Relaxed structures from a DFT study of the reaction Cu(hfac)(cod)* → Cu(cod)* + hfac* on Al-terminated θ-CuAl2(001) precovered with 3.8 CH3 per nm²

They can include metastable forms and reference structures, such as a clean host or a free molecule. Learned potentials proposed many of the starting structures, and made any amorphous part.

A slab (Al80C7Cu30H21), relaxed in rev-vdW-DF2 with the first 60 atoms held:
138
Lattice="13.5152 0 0 0 13.5152 0 0 0 27.5" pbc="T T F"
Al 2.275 0.068 6
Al 5.474 0.428 6
Al 13.447 2.275 6
Al 3.131 2.635 6
Al 7.681 2.771 6
Al 10.88 3.131 6
Al 5.338 4.978 6
Al 8.537 5.338 6
Al 13.087 5.474 6
Al 2.771 5.834 6
Al 10.744 7.681 6
Al 0.428 8.041 6
Al 4.978 8.177 6
Al 8.177 8.537 6
Al 2.635 10.384 6
Al 5.834 10.744 6
Al 10.384 10.88 6
Al 0.068 11.24 6
Al 8.041 13.087 6
Al 11.24 13.447 6
Cu 0 0 7.218
Cu 9.461 1.352 7.218
Cu 5.406 2.703 7.218
Cu 1.352 4.055 7.218
Cu 10.812 5.406 7.218
Cu 6.758 6.758 7.218
Cu 2.703 8.109 7.218
Cu 12.164 9.461 7.218
Cu 8.109 10.812 7.218
Cu 4.055 12.164 7.218
Al 3.987 0.924 8.435
Al 7.186 1.284 8.435
Al 11.736 1.419 8.435
Al 1.419 1.779 8.435
Al 9.393 3.627 8.435
Al 12.591 3.987 8.435
Al 3.627 4.122 8.435
Al 6.826 4.482 8.435
Al 1.284 6.33 8.435
Al 4.482 6.69 8.435
Al 9.033 6.826 8.435
Al 12.232 7.186 8.435
Al 6.69 9.033 8.435
Al 9.889 9.393 8.435
Al 0.924 9.529 8.435
Al 4.122 9.889 8.435
Al 12.096 11.736 8.435
Al 1.779 12.096 8.435
Al 6.33 12.232 8.435
Al 9.529 12.591 8.435
Cu 0 0 9.653
Cu 9.461 1.352 9.653
Cu 5.406 2.703 9.653
Cu 1.352 4.055 9.653
Cu 10.812 5.406 9.653
Cu 6.758 6.758 9.653
Cu 2.703 8.109 9.653
Cu 12.164 9.461 9.653
Cu 8.109 10.812 9.653
Cu 4.055 12.164 9.653
Al 2.287 0.13 10.774
Al 5.556 0.414 10.771
Al 13.371 2.297 10.764
Al 7.701 2.78 10.78
Al 5.299 4.968 10.777
Al 8.544 5.306 10.799
Al 2.736 5.838 10.826
Al 10.782 7.672 10.819
Al 4.985 8.18 10.818
Al 8.248 8.547 10.77
Al 2.616 10.378 10.808
Al 5.856 10.719 10.811
Al 10.373 10.874 10.842
Al 0.057 11.23 10.833
Al 3.131 2.7 10.893
Al 10.82 3.134 10.876
Al 13.09 5.499 10.912
Al 0.412 7.996 10.896
Al 8.139 13.073 10.927
Al 11.215 13.469 10.86
Cu 13.467 0.006 12.107
Cu 5.377 2.731 12.117
Cu 10.792 5.386 12.12
Cu 6.777 6.735 12.106
Cu 2.711 8.082 12.129
Cu 4.061 12.145 12.101
Cu 9.502 1.364 12.195
Cu 1.362 4.094 12.182
Cu 12.148 9.44 12.174
Cu 8.162 10.824 12.17
Al 3.92 0.906 13.01
Al 1.396 1.748 13.049
Al 12.531 3.741 12.983
Al 7.043 4.388 12.99
Al 4.516 6.428 12.961
Al 9.042 7.043 12.965
Al 11.849 11.81 12.972
Al 6.332 12.326 13.034
Al 7.165 1.323 13.064
Al 6.711 9.025 13.093
Al 0.977 9.625 13.069
Al 4.203 9.852 13.07
Al 1.774 12.123 13.078
Al 11.749 7.314 13.406
Al 9.668 3.545 13.533
Al 1.88 6.158 13.501
Al 11.699 1.156 13.562
Al 3.6 3.834 13.557
Al 9.939 9.66 13.562
Al 9.273 12.715 13.583
C 12.025 6.878 15.322
C 11.943 0.884 15.534
C 3.648 3.477 15.527
C 9.739 3.687 15.526
H 12.635 5.975 15.457
C 1.748 6.473 15.463
C 8.821 12.926 15.527
C 9.972 9.781 15.562
H 11.026 6.664 15.734
H 1.208 7.399 15.7
H 8.58 0.459 15.761
H 4.196 2.552 15.763
H 9.295 4.653 15.818
H 2.781 6.582 15.829
H 7.956 12.309 15.815
H 12.194 13.356 15.784
H 12.778 1.522 15.867
H 10.756 3.638 15.941
H 12.473 7.697 15.904
H 9.004 10.145 15.937
H 10.758 10.448 15.948
H 9.136 2.89 15.991
H 2.636 3.391 15.953
H 4.157 4.312 16.037
H 1.279 5.643 16.011
H 10.141 8.779 15.983
H 11.052 1.169 16.11
H 9.675 12.627 16.152
